DFT results

Q: What does HSE06 on r2SCAN geometries give for an extra Cs atom in fluorosilicate glass (SiOF) with 7% F (εF = Eg/2, referenced to the VBM) (remark: not checked against measurements; the glass is a bond-switching model)?
A: The most stable charge state is 1 e.

Task: estimate the transition-state theory on optB88-vdW//r2SCAN+rVV10 result for the reaction O-H* + AlMe2(OiPr) → O-AlMe2* + iPrOH (AlMe2(OiPr) = isopropoxodimethylaluminium) on H/O/TiN(111) with a full O layer on the next-layer N sites and an H:O ratio of 1:3, H sitting on O (0.93 nm² supercell, gas pressure 10 Pa) (remark: r2SCAN+rVV10 missed its lab check on sticking probabilities; an upper limit; no saddle was found; with estimated vibrations).
Answer: log10 of the net rate per site in s⁻¹, ignoring competing reactions (150 °C) 4.4, log10 of the net rate per site in s⁻¹, ignoring competing reactions (250 °C) 4.3, log10 of the net rate per site in s⁻¹, ignoring competing reactions (350 °C) 4.3 and log10 of the net rate per site in s⁻¹, ignoring competing reactions (450 °C) 4.2

Task: estimate the harmonic transition-state theory on RPBE//rev-vdW-DF2 result for the reaction BHOH* → BH* + OH* on Mo(110).
Answer: log10 of the forward rate constant in s⁻¹ (200 °C) 0.4, log10 of the forward rate constant in s⁻¹ (300 °C) 2.5, log10 of the forward rate constant in s⁻¹ (400 °C) 4.1 and log10 of the backward rate constant in s⁻¹ (300 °C, per site at unit coverages) 4.2

Task: estimate the HSE06 + a hydrogenic model with r2SCAN's band mass result for O-site H (HO) in rhombohedral ZnInGaO4 (indium gallium zinc oxide) [R3m] (lattice site of multiplicity 3 and Wyckoff letter a, bonded to 1 Ga and 3 Zn, bond lengths averaging 1.98 Å) (remark: the host's gap may be too narrow; this method missed its lab check).
Answer: transition level above valence band (+1/0) 3.01 eV and transition level below conduction band (+1/0) 0.03 eV

Q: What does CCSD(T)//ωB97X-D3(BJ) give for the gas-phase electron-impact dissociative ionization e + CF3COF → CF2CFO⁺ + F + 2e (parent molecule: trifluoroacetyl fluoride)?
A: The thermochemical threshold energy at 0 K is 14.52 eV.

Q: What does DFT-r2SCAN give for Ti on Hf's site in a stack of amorphous HfO2 and amorphous SiO2 between TiN(001) electrodes with 1.7 more O per nm² (2.1 Å off the electrode's outermost plane at interface 1 (with a-HfO2), site: 1 N + 6 O, 8.6×10¹³ per cm²) (remark: one site in one model; includes a wider rearrangement of the stack; not checked against measurements)?
A: The formation energy at the electrode's Fermi level (against hcp Ti and hcp Hf) is 0.41 eV.

Task: estimate the LAK on r2SCAN geometries result for an O atom (bonded to 1 In and 2 Ga; 3.22 Å from the defect) at interstitial H (charge +1; as a hydroxyl; nearest metals Ga at 2.3 Å, Zn at 2.5 Å, Zn at 2.9 Å, In at 3.0 Å and In at 3.1 Å) in amorphous In-Ga-Zn-O (In:Ga:Zn = 2:2:1) (remark: such values missed their lab check; a learned potential made the glass).
Answer: quadrupole coupling C_Q of ¹⁷O -3.86 MHz

Q: What does r2SCAN-D4//ωB97X-D3(BJ) give for gaseous TaH2 (name: tantalum dihydride) (remark: the doublet is spin-contaminated, so the true gap may differ much; a ground state's spin is unsure)?
A: The electronic energy of the doublet relative to the quartet is 0.18 eV.

Task: estimate the HSE06-D3(BJ)//r2SCAN+rVV10 result for the etch reaction PbF2(s) + CH3OH(g) → PbF(OCH3)(g) + HF(g) of crystalline PbF2 [Fm-3m] (remark: only r2SCAN+rVV10 has a lab check's verdict).
Answer: overall reaction energy per atom removed 2.89 eV

Q: What does PBEsol on HSE06 geometries give for a N interstitial (N_i) in cubic indium oxide (q = +1, S = 1, approximate C1 symmetry) (remark: such values missed their lab check; not corrected for spin contamination)?
A: The zero-field splitting D (spin-spin part only) is 26963 MHz and the size of the zero-field splitting E (spin-spin part only) is 275 MHz.

Task: estimate the DFT-r2SCAN result for self-trapped holes (a peroxide at charge +2) in amorphous In-Ga-Zn oxide (In:Ga:Zn = 2:3:1) (on atoms within a few Å of an O site at the top of the valence band, originally bonded to Zn at 1.90 Å, Zn at 1.92 Å, In at 2.07 Å) (remark: a learned potential made the glass; not checked against measurements, and a related check on crystals missed; one site in one model; the holes would rather be in the valence band).
Answer: transition level below conduction band (+2/0) 1.42 eV and transition level above valence band (+2/0) -0.03 eV

Task: estimate the DFT-PBEsol result for Ni_5 cluster on the clean distorted cubic TaN(100) surface (most stable three-dimensional or standing geometry) (remark: a soft, vacancy-free slab, unlike the real crystal).
Answer: shortest Ni-Ni distance within the cluster 2.31 Å, shortest distance to a surface N atom 1.84 Å, net Bader charge on the cluster -0.45 e, net Hirshfeld spin moment on the cluster 0.0 μB and adhesion energy against the free cluster frozen in this shape (positive if bound) 10.11 eV

Task: estimate the optB88-vdW//rev-vdW-DF2 result for CH4 adsorbed on Rh(111) precovered with 7.9 CH3 per nm² (1.01 nm² cell) (remark: the same calculation in rev-vdW-DF2 missed its lab check on clean surfaces; the search may have missed a lower arrangement of the layer).
Answer: adsorption energy (negative if bound) -0.17 eV and change in adsorption energy from the clean surface (positive if weaker) 0.02 eV

Q: What does r2SCAN on r2SCAN+rVV10 geometries give for an N atom (in C6H14NSi; bonded to 2 C and Si) of reacted SiH3(NiPr2) (split into C6H14NSi (on Ir) and 3 × H (on Ir)) on bare (111)-oriented iridium surface (areal coverage of 0.98 per square nanometer) (remark: other products may be lower)?
A: The Bader charge of N (ground state) is -1.58 e, the Bader charge of N (with the core hole, counting its charge) is -1.35 e and the adsorbate's gain of Bader electrons with the core hole (which overstates the charge transfer) is 0.72.

Q: What does ωB97X-D3(BJ) give for gaseous HfF2(NH2)⁺ (singlet, cation of: amidodifluorohafnium)?
A: The Hf-F distance (center to ligand) is 1.865 Å, the Hf-N distance is 1.957 Å, the F-Hf-F angle is 118 degrees and the F-Hf-N angle is 110 degrees.

Q: What does PBEsol + dilute-defect thermodynamics with r2SCAN vibrations give for interstitial Co in CoSi [P213] (in an open site, not as a dumbbell, lowest such form found) (remark: not checked against measurements; the vibrations' electronic state is unsure)?
A: The log10 of the equilibrium concentration per lattice site at 400 °C (stoichiometric crystal) is -31.5, the log10 of the equilibrium concentration per lattice site at 400 °C (0.2 at.% excess Co) is -28.0 and the log10 of the equilibrium concentration per lattice site at 400 °C (0.2 at.% excess Si) is -38.7.